First-principles data

GaAl4P5 (I-4); AM05; theoretical bandgap energy 1.51 eV
orthorhombic BaSe3 (Cmcm); HSE06; conduction-band effective mass 0.34 m_0
Y2CoCuC (P4/mmm), on the lattice of Y2CoPdC; rSCAN; DOS within ~0.2 eV of E_F 0.371 states/eV per atom; largest atomic spin magnetic moment 0.000 μB
ZrReSi (P-62m); LDA; volume per atom 15.6 A^3/atom
tetragonal Ti4W (I4/m); PET-OMat-S (machine-learned potential); lowest zone-center optical phonon frequency (negative if imaginary) 99.43 1/cm
ScPt2Ni (Cmmm); HSE06; theoretical bandgap energy 0.00 eV
NOF (P212121), at 1.5 GPa; r2SCAN+D3(BJ) (remark: doubtful: it relaxed to a cell whose proportions differ from the given one's by over 8%); lowest zone-center optical phonon frequency (negative if imaginary) 62.49 1/cm
tetragonal Mg2SnSiP4 (I-4); mTASK; conduction-band effective mass 0.51 m_0
MgPd2Cu (Fm-3m); PET-OMat-S (machine-learned potential); B_0 119 GPa
HfNi2Si2 (I4/mmm), +2% uniaxial strain along [001], other dimensions held; PBEsol; 300 K lattice-scattering resistivity in the basal plane 16.33 μΩ·cm; phonon-limited electrical resistivity ρ_c at 300 K 8.881 μΩ·cm; EPC constant λ 0.287; electron mean free path at 300 K 8.477 nm
monoclinic IrSnSe4 (C2/m); vdW-DF-cx; volume per atom 23.3 A^3/atom
monoclinic Cs2AlVTe4 (C2); PBEsol; polycrystalline longitudinal sound velocity 2.044 km/s; v_t (polycrystal) 1.104 km/s; elastic Debye temperature θ_D 108.2 K
LaTiPt2Zn (I-4m2), +1.5% biaxial strain in the (100) plane; PBEsol; DOS within ~0.2 eV of E_F 1.021 states/eV per atom; E(ε) − E(0) 1.491 meV per atom; direction-averaged in-plane stress σ_ip (positive for tension) 0.992 GPa
trigonal WReS3Te (P3m1), +2.25% shear strain between [0001] and [1-100]; optB88-vdW; theoretical bandgap energy 0.00 eV
hexagonal Ti6AgSn2 (P-62m); HSEsol; DOS within ~0.2 eV of E_F 0.656 states/eV per atom
orthorhombic GaAl3Sb3As (Pmm2), +1.5% biaxial strain in the (100) plane, other dimensions held; SevenNet-l3i5 (machine-learned potential); lowest zone-center optical phonon frequency (negative if imaginary) 58.10 1/cm
LaHfAs2 (R-3m); optB88-vdW; volume per atom 24.1 A^3/atom
monoclinic Ti2PtS4Se2 (C2/m); HSE06+D3(BJ); theoretical bandgap energy 0.58 eV
orthorhombic Ti3Cu2NiGaAl2 (Amm2); SevenNet-0 (machine-learned potential) (remark: doubtful: it relaxed to a cell whose proportions differ from the given one's by over 8%); B_0 126 GPa
orthorhombic Cu2SnTe3 (Imm2), -1.6% biaxial strain in the (001) plane; HSE06 (remark: doubtful); theoretical bandgap energy 0.29 eV
rhombohedral BeHg3TeS3 (R3m); r2SCAN+SOC; enthalpy of formation -0.39 eV/atom
Cs3RbAu2AsP (Pm); r2SCAN+D3(BJ) (remark: doubtful: it includes the strain energy of another functional's geometry); enthalpy of formation -0.59 eV/atom
chalcopyrite AgInS2, -4.5% biaxial strain in the (001) plane; r2SCAN; E(ε) − E(0) 14.75 meV per atom; direction-averaged in-plane stress σ_ip (positive for tension) -2.172 GPa
Cd2MgSeTe2 (Imm2); PET-OMAD-S (machine-learned potential); volume per atom 31.6 A^3/atom
In2Sc3N5 (C2/m), on the lattice of Y2Sc3N5; PET-MAD-S 1.6 (machine-learned potential) (remark: without LO-TO splitting); highest phonon wavenumber at q = 0 (without LO–TO splitting) 551 1/cm
trigonal Y2S3 (P-3m1); HSE06+D3(BJ); maximum phonon frequency at Γ (simulation cell) 322.4 1/cm
monoclinic ordered NbAs0.25P0.75 (C2), +1.5% biaxial strain in the (001) plane; HSE06; DOS within ~0.2 eV of E_F 0.085 states/eV per atom; E(ε) − E(0) 9.909 meV per atom; direction-averaged in-plane stress σ_ip (positive for tension) 6.380 GPa
trigonal InGa2Al3Sb6 (P3m1), at 4 GPa; LDA; theoretical direct band gap 0.150 eV
tetragonal BaSb2O6 (P4/mmm), +2% biaxial strain in the (001) plane; r2SCAN (remark: without LO-TO splitting); highest phonon wavenumber at q = 0 (without LO–TO splitting) 904 1/cm
tetragonal NbFeNiSi2 (I-4m2); PBEsol; DOS within ~0.2 eV of E_F 0.584 states/eV per atom; Voigt–Reuss–Hill shear modulus 102.9 GPa; E_VRH 266.4 GPa; C11 325.2 GPa; C12 162.8 GPa; C13 151.8 GPa
monoclinic InAl4Sb4P (Cm); HSE06 (remark: doubtful); harmonic average of the effective mass of holes over crystal directions 0.215 m_0
rhombohedral SnCd3SSe3 (R3m); r2SCAN; theoretical bandgap energy 0.00 eV